First-principles data

- GaAl2PSb2 in Cm, (010) surface, 6.3 Å film: HSEsol calculated energy band gap 0.7 eV
- CoCuCrS4 in P222: vdW-DF-C09 calculated energy band gap 0.0 eV
- Al6Ni in P-1: PBEsol calculated energy band gap 0.0 eV
- BaO4Y2 in Fd-3m: AM05 calculated energy band gap 3.5 eV
- AgBaBiSr in F-43m: HSE06 calculated energy band gap 0.3 eV
- Ga6In2SSe7 in Cm, isolated sheet, 2 layers: HSE06+D3 calculated energy band gap 2.4 eV
- BiNb5 in Cmmm: PBEsol calculated energy band gap 0.0 eV
- CuHf5Zn4(110) slab in P4/mmm, 9.2 Å film: HSEsol calculated energy band gap 0.0 eV
- MgLaNS in Pmc21: HSE06 calculated energy band gap 0.9 eV
- CaMnOS in Cmc2_1: HSE06 (remark: not the ground state) calculated energy band gap 2.8 eV
- TaMn2Ge in Fm-3m, (110) surface, 6.2 Å film: HSE06 calculated energy band gap 0.0 eV
- ErNiC2 in Amm2: HISS calculated energy band gap 0.0 eV
- Zr3MnAl3Si2 in P-62m, (10-10) surface, 11.4 Å film: PBEsol calculated energy band gap 0.0 eV
- PbTe4Y2(001) slab in C2/m, 6.8 Å film: HSE06 calculated energy band gap 0.7 eV
- Hf2ScSi2 in P4/mbm: HSE06 calculated energy band gap 0.0 eV
- FeB-type BTi(110) slab, 4.1 Å film: MVS calculated energy band gap 0.0 eV [observed: bulk BTi (Pnma): band gap = 0 eV (a metal, no gap)]
- HfSnZr(100) slab in Pnma, 11.7 Å film: GAM calculated energy band gap 0.0 eV
- AsBaF in Cmcm: HSE06 calculated energy band gap 0.0 eV
- CaCdCs2I6(10-10) slab in P-3m1, 21.4 Å film: HSE06 calculated energy band gap 3.5 eV
- AuRuTa(110) slab in I4mm, 4.7 Å film: N12 calculated energy band gap 0.0 eV
- hexagonal close-packed Sn(11-20) slab, 10.1 Å film: HSE03+SOC calculated energy band gap 0.0 eV [observed: bulk Sn (α): band gap = 0.0 eV (300 K, direct)]
- ordered WGe0.5Si1.5(010) slab in Immm, 4.0 Å film: PBEsol calculated energy band gap 0.0 eV
- FeNiPd in I4mm: r2SCAN calculated energy band gap 0.0 eV
- ThZrTiO6 in Cm, (010) surface, 3.9 Å film: PBEsol calculated energy band gap 3.7 eV